First-principles data

At the r²SCAN level, an In atom (bonded to 6 O; 3.65 Å from the defect) at an O vacancy holding one H (charge +1; as H on metal; the missing O was bonded to 2 In and 2 Ga; nearest metals Ga at 1.8 Å, Ga at 2.6 Å, In at 2.7 Å, Ga at 3.5 Å and Ga at 3.5 Å) in amorphous In-Ga-O with In:Ga = 2:1 (remark: not checked against measurements; a learned potential made the glass; includes a lasting rearrangement of the glass; without the cell's charged background, about 0.2 eV higher per unit of positive charge; with the core hole its sign may differ) shows a ΔE_B(In 1s, initial state) with respect to the pristine-film In average of -0.38 eV and an In 1s binding energy shift in the initial-state approximation, relative to the same atom without the defect of -0.15 eV. At the r²SCAN level, an In atom (bonded to 5 O; 2.62 Å from the defect) at an O vacancy holding two H (charge +2; as one H on metal and a hydroxyl; the missing O was bonded to 3 In; nearest metals In at 1.9 Å, In at 2.2 Å, In at 2.7 Å, In at 3.1 Å and In at 3.3 Å) in amorphous In-Zn-O with In:Zn = 5:1 (remark: not checked against measurements; a learned potential made the glass; without the cell's charged background, about 0.2 eV higher per unit of positive charge; with the core hole its sign may differ) shows a ΔE_B(In 1s, initial state) with respect to the pristine-film In average of 0.00 eV and an In 1s binding energy shift in the initial-state approximation, relative to the same atom without the defect of 0.15 eV. According to r²SCAN, an In atom (bonded to 4 O; to 5 O without the defect; 2.03 Å from the defect) at an O vacancy (charge +2; the missing O was bonded to 3 In; nearest metals In at 2.0 Å, In at 2.5 Å, In at 3.4 Å, In at 3.5 Å and In at 3.7 Å) in amorphous In-Zn-O with In:Zn = 2:1 (remark: not checked against measurements; a learned potential made the glass; without the cell's charged background, about 0.2 eV higher per unit of positive charge; with the core hole its sign may differ) has a ΔE_B(In 1s, initial state) with respect to the pristine-film In average of 0.55 eV and an In 1s binding energy shift in the initial-state approximation, relative to the same atom without the defect of 0.40 eV. At the r²SCAN level, an In atom (neighbours O at 2.12, 2.15, 2.19, 2.20 and 2.39 Å; H at 1.80 Å; nearest metal In at 3.27 Å; 1.8 Å from the defect) at interstitial H (charge -1; as H on metal; nearest metals In at 1.8 Å, In at 2.1 Å, In at 3.1 Å, Ga at 3.3 Å and Ga at 3.3 Å) in amorphous In-Ga-O with In:Ga = 1:1 (remark: not checked against measurements; a learned potential made the glass; usually not the lowest form at this charge; includes a lasting rearrangement of the glass; without the cell's charged background, about 0.2 eV higher per unit of positive charge; with the core hole its sign may differ) shows a ΔE_B(In 1s, initial state) with respect to the pristine-film In average of -0.20 eV and an In 1s binding energy shift in the initial-state approximation, relative to the same atom without the defect of 0.02 eV.